formula, system, functional, remark, "binding energy of the Ru 3d5/2 photoemission line (zero at the Fermi level, calibrated using one measured line) [eV]", Ru 3d5/2 BE shift from the substrate signal [eV]
Ru(0001) (clean surface), "surface Ru atom (bonded to 9 Ru, and to Cl of the adsorbate; level with the adsorbate-free surface's top heavy atom; one of 2 alike) beside intact adsorbed SiMe2Cl2, at a coverage of 0.99/nm²", PBEsol ΔSCF on r2SCAN+rVV10 geometries, "its lab check passed, but had no case like this; at best metastable, as a reacted form is lower", 279.73, -0.26